With DFT-r2SCAN, we obtain for Sr$_{2}$Mg$_{3}$In [R$\bar{3}$m] a n(In 5s) per atom summed over filled states of 1.7, an In 5s-band center vs. E$_{F}$ (occupied states) of -5.31 eV, a n(In 5p) per atom summed over filled states of 3.5 and an In 5p-band center vs. E$_{F}$ (occupied states) of -1.76 eV.